First-principles data

[r2SCAN] Al5As3Sb2 [Cm], Te substituting for As (site 1 of 2), 1 in 15: lattice constant a = 7.196 Å, lattice constant b = 20.86 Å, lattice constant c = 4.181 Å, mean distance from the doped site to its 4 nearest neighbours = 2.727 Å, change in volume per atom = 0.808 %
[HSE06] Au1 Ti1 Tl1 [F-43m]: lattice constant a = 6.335 Å, density = 11.74 g/cm³, mean distance to the nearest neighbour = 2.743 Å, mean distance from Tl to its 4 nearest neighbours = 2.743 Å